Computed values

r²SCAN+rVV10//rev-vdW-DF2 gives an adlayer of acac on Al-terminated Ni2Al3(10-11) (1.21 nm² cell, acac: acetylacetonate) (remark: not checked against measurements; the surface itself rearranges; a forced packing, past saturation) a ΔE$_f$ per adsorbate at θ = 5.0 nm⁻² (ref. CH$_4$(g), H$_2$O(g), H$_2$(g)) of 4.87 eV. DFT (r2SCAN) predicts that a Ga atom (with a share of the trapped electrons; neighbours O at 1.80, 1.85 and 1.86 Å; nearest metal In at 2.63 Å; 3.66 Å from the defect) at interstitial H (charge -1; as a hydroxyl; nearest metals In at 2.6 Å, In at 2.6 Å, In at 2.6 Å, Ga at 2.8 Å and In at 2.9 Å) in amorphous oxide of In and Ga in the atomic ratio 2:1 (remark: not checked against measurements; a learned potential made the glass; it may ionize in a larger cell; metals trap two of the electrons, and in HSE06 such forms are almost never as stable as charge +1; without the cell's charged background, about 0.2 eV higher per unit of positive charge; with the core hole its sign may differ) has an initial-state gallium 1s core-electron binding energy minus its mean value in the film without defects of -0.04 eV and an initial-state Ga 1s core-level shift (CLS) from the same atom's binding energy in the pristine structure of 0.10 eV. harmonic transition-state theory on rev-vdW-DF2 gives Si$_2$H$_6$(ads) → 2 SiH$_3$(ads) on Mo$_3$Si(110) (Si-terminated) with a preadsorbed Br coverage of 7.4 nm⁻² (1.35 nm² cell) (remark: this method missed its lab check on clean surfaces' barriers; the layer rearranges into a higher form than its reference, and a lower one may exist; an adsorbed state may be short-lived; the saddle has no imaginary mode on a rigid slab; the saddle is mainly another motion than the bond's breaking) a log10(k$_{rev}$/s⁻¹) at 300 °C, per site at unit coverages of -8.4. DFT (r2SCAN) gives Mg on Al's site next to a vacancy of Al in wurtzite AlN [P63mc] (net spin 2 μB at charge +2 and 1 μB at charge +1, in a metastable form at charge +1) (remark: the same atoms are lower as another defect; one charge is never the lowest (negative U); such values missed their lab check) an emission linewidth at 0 K for electron capture by the +2 charge state of 0.50 eV. DFT (r2SCAN) predicts that Na incorporated on the Ga sublattice (NaGa) in zinc-blende gallium(III) arsenide (net spin 1 μB at charge -1 and 0 μB at charge -2) (remark: other motions may carry the capture; from an extrapolated curve; such barriers missed their lab check, and real ones can be far lower) has a Marcus-theory energy barrier to electron capture, initial charge -1 of 0.29 eV. r²SCAN+rVV10 predicts that the reaction O-H* + O-Zr(NEt2)3* → (O)2Zr(NEt2)2* + HNEt2 (later ligand exchange; following O-H* + Zr(NEt2)4 → O-Zr(NEt2)3* + HNEt2; the grafted Zr is bonded to one O of the surface) on amorphous SiO2 with 4.1 OH per nm² (1.45 nm² cell) (remark: may be largely strain; one patch of a glass that a learned potential made) has a final length of the Zr-O bond formed in the reaction of 2.04 Å. transition-state theory on r²SCAN+rVV10 gives Sb on 1L 1T-PtS$_2$ (one adsorbed atom) (remark: this method missed its lab check on barriers; a lower route may have been missed; assumes that the spin changes freely along the path; functionals disagree on its spin; the prefactor is assumed, and may be tenfold off) a hopping rate per path in the easiest direction at 25 °C of 3.8e+10 s⁻¹ and a hopping rate per path in the easiest direction at 100 °C of 1.3e+11 s⁻¹. DD-PBE0 on HSE06 geometries predicts that Ti incorporated on the Ga sublattice complexed with F incorporated on the O sublattice (TiGa–FO) in beta-gallia (charge +1, spin 1/2, on the O site with 3 Ga at a mean 1.91 Å and the Ga site with 6 O at a mean 2.00 Å, about C1 symmetry, nucleus: Ga with 4 O at 1.82 to 1.87 Å, 3.39 Å from the atom with the most spin) (remark: the isotropic part lacks core polarization) has an isotropic hyperfine parameter a(⁶⁹Ga) of 20.0 MHz and an anisotropic part (A∥ − a$_{iso}$)/2 of the ⁶⁹Ga hyperfine interaction of 0.93 MHz. r²SCAN with HSE06 band edges predicts that Rh on Hf's site in HfO2 [P42/nmc] (remark: a further charge may be stable) has a highest stable charge state of 4 e and a lowest thermodynamically stable charge state of -3 e. ωB97M-V/SMD//B3LYP-D4 predicts that the second saddle point along the reaction coordinate for Si–O cleavage by HF$_2$⁻ in water (SiGe modeled as a SiH(GeH$_3$)$_2$-OH cluster) (3 further explicit waters, etchant at 1 mol/L, associative path; at this point: Si-O breaks and 2 H transfers) has a WBI(Si–O_leaving) of 0.38, an IAO atomic charge at the Si centre of 0.84 e and an IAO charge on the leaving O of -0.79 e. LAK on r²SCAN geometries gives a Zn atom (bonded to 4 O at 1.89 to 2.07 Å) in amorphous oxide of In and Zn in the atomic ratio 1:2 (defect-free, quenched sample 6) (remark: such values missed their lab check; a learned potential made the glass) a ⁶⁷Zn quadrupole coupling C_Q (eQV_zz/h) of 27.9 MHz. r²SCAN+rVV10 gives a substrate-free TiO$_2$ film (tetragonal rutile, P42/mnm) with (100) orientation and 6 layers of cations (2×2 cell, with 1 × (3 O replaced by 2 N) on each face per 54 Å² cell) (remark: not checked against measurements) an eff. coordination no., cation layer 1 from the higher-vacuum-level side of 4.2, an eff. coordination no., cation layer 2 from the higher-vacuum-level side of 5.2, an eff. coordination no., cation layer 3 from the higher-vacuum-level side of 5.9, an eff. coordination no., cation layer 4 from the higher-vacuum-level side of 5.7, an eff. coordination no., cation layer 5 from the higher-vacuum-level side of 5.3 and an eff. coordination no., cation layer 6 from the higher-vacuum-level side of 4.2. r²SCAN+rVV10 gives a free-standing ZrO$_2$ slab (parent phase: cubic Fm-3m, orientation: (110), cation layers: 8) (with 3 H2O taken up on each face per 36 Å² cell) (remark: not checked against measurements; the film left that phase as it relaxed, and what it became depends on the search) a half the slab's total excess 2D stress perpendicular to the 5.08 Å lattice vector (tensile positive) of -5.06 N/m and an excess shear stress abs(σ$_{12}$) per slab surface (axis 1 along the 5.08 Å lattice vector) of 0.09 N/m. rev-vdW-DF2 gives the band of the antisymmetric deformation of CH3 bonded to Si (mixed with the antisymmetric deformation of CH3 bonded to N; 6 modes per cell) at the reacting site after the step SiMe3(NMe2) → SiMe3* + NMe2* on pristine Ag(111) slab (1.2 nm² cell) (remark: such values missed their lab check in r2SCAN+rVV10; the product may have lower forms) a harmonic freq. (intensity-weighted avg.) of 1397 cm-1. DD-PBE0 on HSE06 geometries gives Ta on a lattice site (TaGe) in diamond-cubic germanium (at the measured lattice, charge -1, spin 1, about Td symmetry, nucleus: Ge with 3 Ge at 2.44 Å and 1 Ta at 2.52 Å, 2.52 Å from the atom with the most spin, mean of 4 alike) (remark: the isotropic part lacks core polarization) an isotropic hyperfine coupling A$_{iso}$ of the ⁷³Ge nucleus of 13.1 MHz and a uniaxial part (A∥ − A$_{iso}$)/2 of the Ge-73 hyperfine tensor of 0.29 MHz. rev-vdW-DF2 gives substitutional Zn at a site 5.4 Å below the Cu(100) surface a height of the zinc atom over the uppermost atoms of the pristine surface of -5.33 Å, a displacement Δr of Zn from its nominal lattice site of 0.03 Å, a d$_{min}$(Zn–Cu) of 2.56 Å, a Bader charge on Zn of 0.22 e and a maximum relaxation distance of any host atom of 0.07 Å. rev-vdW-DF2 gives the band of the C-H stretch of CH3 bonded to N (3 modes per cell) at the reacting site after the step C-H* + Hf(NMe2)4 → C-Hf(NMe2)3* + HNMe2 on diamond(111) with each topmost C atom bonded to one H atom (0.9 nm² cell) (remark: not checked against measurements; the product may have lower forms) an IR band intensity per simulation cell (electric field along the surface normal) of 0.3 km/mol. optB86b-vdW on r²SCAN geometries gives vacancy-mediated migration of Sn in titanium silicocarbide [#194] (on Si's site, paired with a vacancy of Si) (remark: not checked against measurements) an impurity–vacancy binding energy (positive if attractive) of 0.02 eV. binary-encounter-Bethe (BEB) theory on G0W0 levels//ωB97X-D3(BJ) gives gaseous AsH(iPr) (name: hydrido(isopropyl)arsenic) (remark: not checked against measurements) a total electron-impact ionization cross section Q$_{ion}$(70 eV) of 13.6 Å², a total electron-impact ionization cross section Q$_{ion}$(100 eV) of 12.9 Å², a total electron-impact ionization cross section Q$_{ion}$(200 eV) of 9.82 Å², a total electron-impact ionization cross section Q$_{ion}$(500 eV) of 5.58 Å² and a total electron-impact ionization cross section Q$_{ion}$(1000 eV) of 3.34 Å². r²SCAN+rVV10 gives the etch step (*N)2(*NH)Si(NH2) + HF(g) + MeOH(g) → (*N)2(*NH)SiF + CH3OH(g) + NH3(g) (HF replacing NH2, with MeOH as the proton's relay) on NH$_2$/NH-terminated β-Si$_3$N$_4$(0001) (6.0 and 6.0 nm⁻², respectively) (1.50 nm² cell) (remark: this method missed its lab check on barriers; other bonds change too) an activation energy from the adsorbed state of 1.13 eV. DD-PBE0 gives V_O defect in amorphous In-Sc oxide, In/Sc = 5/1 (10 sampled sites that can trap electrons, Fermi level at the conduction band minimum) (remark: a learned potential made the glass; not checked against measurements) a fraction of sites with thermodynamically stable charge state 0 of 50 % and a fraction of sites with thermodynamically stable charge state +2 of 50 %. r²SCAN+rVV10//rev-vdW-DF2 gives AlH$_2$(CH$_3$)* → AlH$_2$* + CH$_3$* on the Al/Cu-terminated θ-CuAl$_2$(101) surface (remark: the same calculation in rev-vdW-DF2 missed its lab check) an energy barrier for the surface reaction from the adsorbed initial state of 0.41 eV and a transition-state energy relative to the gas-phase reactant of -1.43 eV. CCSD(T)//ωB97X-D3(BJ) gives the gas-phase ion-pair formation e⁻ + AsCl2(OiPr) → AsCl2⁻ + OiPr⁺ (rearranged) + e⁻ (remark: not checked against measurements; a ground state's spin is unsure) a thermochemical threshold E$_{th}$(0 K) of 7.26 eV. optB88-vdW//rev-vdW-DF2 predicts that the reaction Ru(CH2CHCHCH2)(PhEt)* → Ru(CH2CHCCH2)(PhEt)* + H* on Ru(10-15) precovered with 5.9 NH per nm² (1.69 nm² cell, PhEt: ethylbenzene) (remark: the same calculation in rev-vdW-DF2 missed its lab check on clean surfaces' barriers; the layer rearranges into a higher form than its reference, and a lower one may exist; the search may have missed a lower arrangement of the layer) has an energy barrier for the surface reaction from the adsorbed initial state of 1.76 eV and a transition-state energy relative to the gas-phase reactant of -1.19 eV. HSE06 on r²SCAN geometries gives an O atom (bonded to 2 Ga and 1 Zn; 2.47 Å from the defect) at an O vacancy holding one H (charge -1; as H on metal; the missing O was bonded to 2 Ga and 1 Zn; nearest metals Ga at 1.6 Å, Ga at 1.6 Å, Zn at 2.3 Å, Ga at 2.9 Å and Ga at 3.1 Å) in amorphous oxide of Ga and Zn in the atomic ratio 5:1 (remark: such values missed their lab check; a learned potential made the glass; metals trap two of the electrons) a ¹⁷O quadrupolar coupling constant C_Q of 5.80 MHz. r²SCAN+rVV10 predicts that iron cluster (n = 5) on a monolayer MoSe$_2$ support (lowest form found, unreacted with the surface) (remark: this method missed its lab check) has a −E$_{form}$ per atom of the adsorbed cluster, relative to isolated adatoms (positive = stable) of 1.01 eV, a formation energy per atom relative to the bulk metal of 2.21 eV and a per-atom atomization energy of the supported cluster, to free atoms and the bare surface of 2.67 eV. rev-vdW-DF2 predicts that CH$_2$CH$_2$OH adsorbed on the Mo(110) surface with 2.3 preadsorbed acetylacetonate ligands per nm² (1.75 nm² cell, acac: acetylacetonate) (remark: the layer has a lower arrangement that the search missed) has a total net Bader charge summed over the adsorbate atoms of -0.45 e, an adsorption-induced work function change of -0.32 eV and a top harmonic vibrational frequency of the adsorbed species of 3552 cm-1. r²SCAN+rVV10//rev-vdW-DF2 gives the reaction Ir(cyclo[CCH2CH2CHCHCH2CH2CH])(Cp)* → Ir(Cp)* + cyclo[CCH2CH2CHCHCH2CH2CH]* on Ir(100) (remark: this method puts whole depositions too far uphill; an adsorbate's ring lies on the surface, and has nearly left its metal) a reaction energy E$_{rxn}$, non-interacting separate adsorbates of -0.36 eV. binary-encounter-Bethe (BEB) theory on G0W0 levels//ωB97X-D3(BJ) gives gaseous SiHFBr2 (name: dibromofluorosilane) (remark: not checked against measurements) a total electron-impact ionization cross section Q$_{ion}$(100 eV) of 11.5 Å², a total electron-impact ionization cross section Q$_{ion}$(200 eV) of 8.95 Å², a total electron-impact ionization cross section Q$_{ion}$(500 eV) of 5.18 Å² and a total electron-impact ionization cross section Q$_{ion}$(1000 eV) of 3.13 Å². hybrid DFT (HSE06) gives a V_O–H complex near the a-SiO$_2$/β-Ga$_2$O$_3$($\bar{2}$01) interface (1.0 Å into the β-Ga2O3 from interface 1) (remark: one site in one model; the passivant doesn't stay bonded at the defect; its depth differs with its charge; not checked against measurements) a binding energy (positive if bound) relative to interstitial H 5.2 Å into the β-Ga2O3 (Fermi level at the CBM of β-Ga2O3) of 0.90 eV. RPBE//rev-vdW-DF2 predicts that IrCl(CO)$_3$ on Al/Ir-terminated IrAl(110) with 7.8 preadsorbed H atoms/nm² (1.02 nm² cell) (remark: the same calculation in rev-vdW-DF2 missed its lab check on clean surfaces; a bond is so stretched that an adsorbate may be little more than its pieces; an adsorbed state may be short-lived; it may split as it lands) has a weakening of adsorption relative to the clean surface (positive if weaker) of -0.07 eV. vdW-DF2 predicts that SiBr$_4$ precursor or reactant on an unpassivated cubic TaN (100) surface, distorted (coverage 0.65 per nm², reacted: split into SiBr2 (on N and Ta) and 2 × Br (on Ta), 2 Br-Si bonds opened) (remark: the same calculation in r2SCAN+rVV10 missed its lab check; the thin slab distorts; the surface is metastable, as it has a lower form; other products may be lower) has a reaction energy for chemisorption from the gas, with reaction at the surface (negative = exothermic) of -4.45 eV.